Simulation summary

ScMn6Fe6 (Immm)
functional: r²SCAN
density of states at the Fermi energy: 0.64 per eV per atom

MnNiRuSi (F-43m)
functional: r²SCAN
density of states at the Fermi energy: 0.31 per eV per atom

Mo3Cr (Fm-3m)
functional: r²SCAN
density of states at the Fermi energy: 0.48 per eV per atom

CaYNi2Ge4 (Amm2)
functional: r²SCAN
density of states at the Fermi energy: 0.34 per eV per atom